First-principles data

- magnesium ruthenium germanide (Mg2Ru2Ge) [P4/mbm, no. 127], wavelength: 633, thickness: 10: PBEsol yellowness b* 7, chroma C* 10, share of sunlight that a flat surface absorbs 48 %, transmittance of daylight through a film 10 nm thick 28 %, width of the hyperbolic range of photon energy 0.32 eV, contrast of the reflectance between polarisations at 633 nm 15 points
- ZrSBr [Pmmn], wavelength: 633, thickness: 10: PBE yellowness b* -10, chroma C* 17, share of sunlight that a flat surface absorbs 61 %, share of daylight that a film 10 nm thick passes 80 %, width of the hyperbolic range of photon energy 1.71 eV
- L12 PbPt3 [Pm-3m, no. 221], wavelength: 633, thickness: 10: r2SCAN yellowness b* 2, chroma C* 7, share of sunlight that a flat surface absorbs 42 %, transmittance of daylight through a film 10 nm thick 7 %, width of the hyperbolic range of photon energy 0.00 eV, contrast of the reflectance between polarisations at 633 nm 0 points
- intermetallic SrPd2Al2 [I4/mmm, no. 139], wavelength: 633, thickness: 10: PBEsol yellowness b* 24, chroma C* 24, share of sunlight that a flat surface absorbs 25 %, transmittance of daylight through a film 10 nm thick 53 %, width of the hyperbolic range of photon energy 0.00 eV, contrast of the reflectance between polarisations at 633 nm 5 points
- lutetium yttrium carbide (LuY2C6) [I4/mmm, no. 139], wavelength: 633, thickness: 10: PBE yellowness b* 32, chroma C* 34, share of sunlight that a flat surface absorbs 15 %, share of daylight that a film 10 nm thick passes 85 %, width of the hyperbolic range of photon energy 0.20 eV
- barium cadmium carbide (BaCdC4) [Fmmm, no. 69], wavelength: 450, thickness: 10: PBEsol yellowness b* 7, chroma C* 7, share of sunlight that a flat surface absorbs 44 %, transmittance of daylight through a film 10 nm thick 55 %, width of the hyperbolic range of photon energy 0.00 eV, contrast of the reflectance between polarisations at 450 nm 21 points
- magnesium palladium platinum selenide (MgPd4PtSe) [P4/mmm, no. 123], wavelength: 633, thickness: 10: PBEsol yellowness b* 6, chroma C* 6, share of sunlight that a flat surface absorbs 36 %, transmittance of daylight through a film 10 nm thick 24 %, width of the hyperbolic range of photon energy 0.00 eV, contrast of the reflectance between polarisations at 633 nm 3 points
- intermetallic CaNi2Al2 [I4/mmm, no. 139], wavelength: 555, thickness: 10: PBEsol yellowness b* 9, chroma C* 9, share of sunlight that a flat surface absorbs 30 %, transmittance of daylight through a film 10 nm thick 33 %, width of the hyperbolic range of photon energy 0.00 eV, contrast of the reflectance between polarisations at 555 nm 6 points
- indium nitride (In13N3) [R3m, no. 160], wavelength: 633, thickness: 10: r2SCAN+rVV10 yellowness b* 3, chroma C* 3, share of sunlight that a flat surface absorbs 18 %, transmittance of daylight through a film 10 nm thick 21 %, width of the hyperbolic range of photon energy 0.30 eV, contrast of the reflectance between polarisations at 633 nm 7 points
- intermetallic LiMgGa [Pnma, no. 62], wavelength: 350, thickness: 10: PBEsol yellowness b* -2, chroma C* 2, share of sunlight that a flat surface absorbs 30 %, transmittance of daylight through a film 10 nm thick 11 %, width of the hyperbolic range of photon energy 0.00 eV, contrast of the reflectance between polarisations at 350 nm 8 points
- lithium molybdenum sulfide (LiMo2S4) [I4122, no. 98], wavelength: 633, thickness: 10: r2SCAN yellowness b* 13, chroma C* 13, share of sunlight that a flat surface absorbs 70 %, transmittance of daylight through a film 10 nm thick 48 %, width of the hyperbolic range of photon energy 0.00 eV, contrast of the reflectance between polarisations at 633 nm 7 points
- intermetallic LiPtBi [F-43m, no. 216], wavelength: 633, thickness: 10: r2SCAN yellowness b* 30, chroma C* 30, share of sunlight that a flat surface absorbs 32 %, transmittance of daylight through a film 10 nm thick 56 %, width of the hyperbolic range of photon energy 0.00 eV, contrast of the reflectance between polarisations at 633 nm 0 points
- intermetallic LiCaGa [Pnma, no. 62], wavelength: 350, thickness: 10: PBEsol yellowness b* 3, chroma C* 3, share of sunlight that a flat surface absorbs 31 %, transmittance of daylight through a film 10 nm thick 37 %, width of the hyperbolic range of photon energy 0.00 eV, contrast of the reflectance between polarisations at 350 nm 19 points
- LiBiSb2 [P4/mmm], wavelength: 300, thickness: 10: PBEsol yellowness b* 0.00, chroma C* 0.00, share of sunlight that a flat surface absorbs 9 %, transmittance of daylight through a film 10 nm thick 27 %, width of the hyperbolic range of photon energy 0.00 eV, contrast of the reflectance between polarisations at 300 nm 16 points
- fluorite-type Ga2Pt [Fm-3m, no. 225], wavelength: 633, thickness: 10: PBEsol yellowness b* 30, chroma C* 31, share of sunlight that a flat surface absorbs 24 %, transmittance of daylight through a film 10 nm thick 50 %, width of the hyperbolic range of photon energy 0.00 eV, contrast of the reflectance between polarisations at 633 nm 0 points
- intermetallic BaPd2Al5 [Immm, no. 71], wavelength: 633, thickness: 10: PBEsol yellowness b* 3, chroma C* 4, share of sunlight that a flat surface absorbs 37 %, transmittance of daylight through a film 10 nm thick 22 %, width of the hyperbolic range of photon energy 0.00 eV, contrast of the reflectance between polarisations at 633 nm 8 points
- Zr4TiTe4 [I4/m], wavelength: 633, thickness: 10: r2SCAN yellowness b* 6, chroma C* 7, share of sunlight that a flat surface absorbs 49 %, transmittance of daylight through a film 10 nm thick 38 %, width of the hyperbolic range of photon energy 0.00 eV, contrast of the reflectance between polarisations at 633 nm 9 points
- lithium magnesium platinum germanide (LiMg2Pt2Ge2) [P-4m2, no. 115], wavelength: 633, thickness: 10: PBEsol yellowness b* 22, chroma C* 39, share of sunlight that a flat surface absorbs 32 %, transmittance of daylight through a film 10 nm thick 71 %, width of the hyperbolic range of photon energy 0.00 eV, contrast of the reflectance between polarisations at 633 nm 2 points
- intermetallic BaPbSn4 [P6/mmm, no. 191], wavelength: 800, thickness: 10: PBEsol yellowness b* 0.00, chroma C* 1, share of sunlight that a flat surface absorbs 27 %, transmittance of daylight through a film 10 nm thick 15 %, width of the hyperbolic range of photon energy 0.00 eV, contrast of the reflectance between polarisations at 800 nm 29 points
- NbMo5 [Cmmm], wavelength: 633, thickness: 10: r2SCAN yellowness b* 3, chroma C* 3, share of sunlight that a flat surface absorbs 33 %, transmittance of daylight through a film 10 nm thick 14 %, width of the hyperbolic range of photon energy 0.00 eV, contrast of the reflectance between polarisations at 633 nm 1 points
- copper sulfide (Cu3S8) [R-3, no. 148], wavelength: 633, thickness: 200: PBEsol yellowness b* -22, chroma C* 26, share of sunlight that a flat surface absorbs 52 %, transmittance of daylight through a film 200 nm thick 4 %, width of the hyperbolic range of photon energy 0.00 eV, contrast of the reflectance between polarisations at 633 nm 3 points
- F2NSc2 [P-3m1, no. 164], wavelength: 633, thickness: 10: PBE yellowness b* -2, chroma C* 18, share of sunlight that a flat surface absorbs 52 %, transmittance of daylight through a film 10 nm thick 69 %, width of the hyperbolic range of photon energy 1.68 eV, contrast of the reflectance between polarisations at 633 nm 26 points
- intermetallic CaMgAl [Imma, no. 74], wavelength: 300, thickness: 10: PBEsol yellowness b* 6, chroma C* 6, share of sunlight that a flat surface absorbs 29 %, transmittance of daylight through a film 10 nm thick 34 %, width of the hyperbolic range of photon energy 0.00 eV, contrast of the reflectance between polarisations at 300 nm 9 points
- lutetium yttrium sulfide (Lu2YS4) [Cmmm, no. 65], wavelength: 633, thickness: 10: PBEsol yellowness b* -16, chroma C* 16, share of sunlight that a flat surface absorbs 61 %, transmittance of daylight through a film 10 nm thick 85 %, width of the hyperbolic range of photon energy 0.16 eV, contrast of the reflectance between polarisations at 633 nm 7 points